1. ordered CsNa0.5Li0.5Te0.25Se0.75 [Fmm2, #42], under 4.5 GPa pressure: PET-OMat-S (machine-learned potential) lowest optical phonon at the zone centre (negative if imaginary) 50.47 cm⁻¹
2. Ga3B2P3Sb2 [R3m, #160]: r2SCAN meta-GGA lowest optical phonon at the zone centre (negative if imaginary) 42.63 cm⁻¹